Simulation summary

amorphous HfO2 with 6.7 OH per nm², reaction C3H9Si* + H2O → C3H10OSi + H* at a full inhibitor layer of (diethylamino)trimethylsilane (bound by SiMe3(NEt2) + H* → SiC3H9* + C4H11N; 2.5 per nm²), 1.19 nm² cell | r²SCAN+rVV10 (remark: one patch of a glass that a learned potential made) | length of the new H-O bond in the product 0.96 angstrom
methylated amorphous SiO2 (a model of SiOCH), with 2.8 Si-CH3 and 1.4 OH per nm², carrying the product of O-H* + Ru(EtCp)(dmpd) → O-Ru(EtCp)* + Hdmpd, reaction Ru(EtCp)* + H2 → RuH(EtCp)* + H* (with that H on an atom that held the fragment), 1.45 nm² of surface per supercell | r²SCAN+rVV10 (remark: one patch of a glass that a learned potential made; the precursor's own reaction is doubtful; the slab may have a lower form) | length of the new H-O bond in the product 0.99 angstrom | length of the new Ru-H bond in the product 1.70 angstrom
model ruthenium native oxide, disordered RuO₂ on Ru(0001), OH density 3.8 per nm², reaction pyridine → C5H4N* + H* (by C-H scission), 1.57 nm² of surface per supercell | r²SCAN+rVV10 (remark: one patch of a glass that a learned potential made) | length of the new H-O bond in the product 0.97 angstrom
β-Si₃N₄(0001) with surface group densities of 6.0 nm⁻² (OH) and 6.0 nm⁻² (NH), reaction C4H12NSi* + H2 → C4H13NSi + H* at a full inhibitor layer of bis(dimethylamino)dimethylsilane (bound by SiMe2(NMe2)2 + H* → SiC4H12N* + C2H7N; 2.0 per nm²), 1.50 nm² of surface per supercell | r²SCAN+rVV10 (remark: the slab has a lower form) | length of the new H-O bond in the product 0.97 angstrom
amorphous MoO3 with 4.1 OH per nm² (a model of molybdenum's native oxide), reaction Hacac → acac* + H* (by O-H scission; Hacac = acetylacetone (enol)), 1.46 nm² cell | r²SCAN+rVV10 (remark: one patch of a glass that a learned potential made; the product is barely a minimum) | length of the new H-O bond in the product 1.05 angstrom | length of the new O-Mo bond in the product 1.91 angstrom
amorphous WO₃ slab with a surface OH density of 4.1 per nm², modeling the native oxide on tungsten, reaction aniline → NHPh* + H* (by N-H scission), 1.46 nm² of surface per supercell | r²SCAN+rVV10 (remark: one patch of a glass that a learned potential made) | length of the new H-O bond in the product 0.97 angstrom | length of the new N-W bond in the product 1.95 angstrom
amorphous Ta₂O₅ with 4.7 OH per 100 Å² of surface, reaction AcOH → OAc* + H* (by O-H scission; AcOH = acetic acid), 1.27 nm² of surface per supercell | r²SCAN+rVV10 (remark: one patch of a glass that a learned potential made; the slab has a lower form) | length of the new H-O bond in the product 1.02 angstrom | length of the new O-Ta bond in the product 2.01 angstrom
amorphous TiO₂ with 4.1 OH per 100 Å² of surface, reaction C3H9Si* + H2O → C3H10OSi + H* at a full inhibitor layer of (dimethylamino)trimethylsilane (bound by SiMe3(NMe2) + H* → SiC3H9* + C2H7N; 3.4 per nm²), 1.46 nm² of surface per supercell | r²SCAN+rVV10 (remark: one patch of a glass that a learned potential made) | length of the new H-O bond in the product 0.97 angstrom
amorphous Al₂O₃ with 7.2 OH per 100 Å² of surface, reaction benzotriazole → C6H4N3* + H* (by N-H scission), 1.11 nm² of surface per supercell | r²SCAN+rVV10 (remark: one patch of a glass that a learned potential made; other bonds change too; the slab has a lower form) | length of the new H-O bond in the product 1.02 angstrom | length of the new N-Al bond in the product 2.33 angstrom
Cu native-oxide surrogate, Cu₂O(100) with 5.6 bridging OH per square nanometer, reaction RuCp2 → C10H9Ru* + H* (by C-H scission, and then H2O leaves to the gas, taking the surface's OH with it; RuCp2 = bis(cyclopentadienyl)ruthenium), 1.43 nm² of surface per supercell | r²SCAN+rVV10 | length of the new H-O bond in the product 1.00 angstrom | length of the new C-Cu bond in the product 1.86 angstrom
hydroxylated m-ZrO₂(1̄11) with 4.5 × 10¹⁴ bridging OH/cm², reaction C4H12NSi* + H2O → C4H13NOSi + H* at a full inhibitor layer of bis(dimethylamino)dimethylsilane (bound by SiMe2(NMe2)2 + H* → SiC4H12N* + C2H7N; 2.3 per nm²), 1.33 nm² of surface per supercell | r²SCAN+rVV10 | length of the new H-O bond in the product 0.96 angstrom